According to r2SCAN meta-GGA, Rh4AgLi (Pmmm, #47) has an a-axis lattice constant of 2.722 Å, a length of lattice vector b of 3.798 Å, a unit cell dimension c of 8.128 Å, a calculated density of 10.40 g cm⁻³, an average nearest-neighbor distance of 2.529 Å and a shortest center-to-vertex distance in the Li coordination polyhedron of 2.453 Å.